Crystal, Space group, Functional, Result
NiMn5O12, C2/m, r2SCAN+U+rVV10, dNN(Ni–O) 1.87 Å; dNN(Mn–O) 1.90 Å
K6FeBr8, I4/mmm, r2SCAN+U+rVV10, dNN(Fe–Br) 2.69 Å; dNN(K–Br) 3.22 Å
Na2GaRhO4, P2/m, r²SCAN, dNN(Ga–O) 2.00 Å; dNN(Rh–O) 2.06 Å; dNN(Na–O) 2.32 Å
Na2YIrO6, P21/c, r²SCAN, dNN(Ir–O) 1.89 Å; dNN(Y–O) 2.22 Å; dNN(Na–O) 2.37 Å
Na2PuCl5, Cmcm, r2SCAN+U, dNN(Pu–Cl) 2.66 Å; dNN(Na–Cl) 2.75 Å
ThCo2Sn2, P4/nmm, r²SCAN, dNN(Co–Sn) 2.48 Å; dNN(Th–Co) 3.28 Å
SrPdGa6, P4/mmm, r²SCAN, dNN(Ga–Ga) 2.48 Å; dNN(Pd–Ga) 2.58 Å; dNN(Sr–Ga) 3.34 Å
Mo8Ru, I4/mmm, r²SCAN, dNN(Mo–Mo) 2.68 Å; dNN(Mo–Ru) 2.73 Å
Ti3SnN, Cmcm, r²SCAN, dNN(Ti–N) 2.06 Å; dNN(Ti–Sn) 2.82 Å
Zr2Rh5Pt, Pbam, r²SCAN, dNN(Zr–Rh) 2.75 Å; dNN(Rh–Pt) 2.78 Å; dNN(Rh–Rh) 2.78 Å
MgZrPd2Ga2, P-3m1, r²SCAN, dNN(Pd–Ga) 2.53 Å; dNN(Mg–Pd) 2.93 Å; dNN(Zr–Ga) 2.95 Å
Mg2BrCl3, R-3m, r2SCAN+rVV10, dNN(Mg–Cl) 2.50 Å; dNN(Mg–Br) 2.64 Å